* Ni3CaO4(110) [Pm-3n, No. 223], half a plane of CaO2 termination above Ni: r²SCAN+U average surface stress (f_xx + f_yy)/2 (positive in tension) 2.9 N/m
* GaDy3S6(010) [Cmc2_1, No. 36], 2 S termination above S, from the bulk band edges: HSE (remark: 4f levels left out) VBM depth below vacuum 7.57 eV
* Ni3Sc2Si(0001) [P6_3/mmc, No. 194], Sc termination above Si: r²SCAN vacuum work function 3.33 eV
* MnZr6Ge2(11-20) [P-62m, No. 189], 2 Zr termination above MnGe2: r²SCAN vacuum work function 3.39 eV
* cubic Y2O3, V_Y-Ge_Y: PBE0 (remark: the host may rearrange around Ge_Y–v_Y(+1)) (+1/-2) transition level above the valence band 2.14 eV
* Pt2LaSr(011) [Amm2, No. 38], Sr termination above Pt and, on the other side, La termination above Pt: r²SCAN averaged surface energy E_surf 0.98 J/m^2, average of the principal surface stresses (mean of both faces, tension positive) 1.4 N/m
* ZrMoSi [Pnma], (001) surface, ending in Zr over Si: r²SCAN vacuum work function 4.09 eV
* SnS2(0001) [P6_3/mmc, No. 194], S termination above Sn: r²SCAN+rVV10 cleavage energy 10.1 meV Å⁻², average surface stress (f_xx + f_yy)/2 (positive in tension) -0.1 N/m